First-principles data

crystal, case, theory, remark, result
gaseous NbOBr2, name: dibromooxoniobium, r2SCAN-D4//ωB97X-D3(BJ), not checked against measurements, IE_v 8.71 eV; adiabatic IE 8.35 eV; vertical electron affinity (VEA) 1.88 eV; adiabatic EA 2.16 eV; negative-ion vertical detachment energy 2.36 eV
gaseous SiMe2(NC4H8), name: dimethyl(pyrrolidino)silicon, r2SCAN-D4//ωB97X-D3(BJ), not checked against measurements, IE_v 6.36 eV; adiabatic IE 5.37 eV; vertical electron affinity (VEA) 0.13 eV; adiabatic EA 0.68 eV; negative-ion vertical detachment energy 1.44 eV
gaseous PMe2(OtBu), name: (tert-butoxy)dimethylphosphine, ωB97M-V//ωB97X-D3(BJ), not checked against measurements, IE_v 8.28 eV; adiabatic IE 7.51 eV
gaseous TiHF, name: fluorohydridotitanium, r2SCAN-D4//ωB97X-D3(BJ), not checked against measurements, IE_v 7.88 eV; adiabatic IE 7.64 eV; vertical electron affinity (VEA) 0.63 eV
gaseous c-C3F6O, name: hexafluoropropylene oxide, ωB97M-V//ωB97X-D3(BJ), -, IE_v 12.69 eV
gaseous VBr4, name: vanadium tetrabromide, ωB97M-V//ωB97X-D3(BJ), "not checked against measurements; unsure, as CCSD(T) disagrees; the double hybrid and the other functionals disagree", IE_v 9.24 eV; adiabatic IE 9.07 eV
gaseous RuMe4, name: tetramethylruthenium, CCSD(T)//ωB97X-D3(BJ), not checked against measurements, IE_v 7.55 eV; adiabatic IE 7.46 eV; adiabatic EA 0.37 eV; negative-ion vertical detachment energy 1.39 eV
gaseous GaMe3(CO), name: carbonyltrimethylgallium, PBE0-D3(BJ)//ωB97X-D3(BJ), not checked against measurements, IE_v 9.12 eV; adiabatic IE 8.21 eV; adiabatic EA 0.56 eV; negative-ion vertical detachment energy 1.48 eV